Computed values

At the HSE06 level, CdGa4As4Se (space group R3m) (+2% uniaxial strain along [11-20]) shows a lattice constant c of 50.32 Å, a density of 5.293 g/cm³, a mean distance to the nearest neighbour of 2.474 Å, a shortest distance from Ga to its first shell of neighbours of 2.431 Å, a longest distance from Ga to its first shell of neighbours of 2.488 Å and a mean transverse strain of -0.450 %.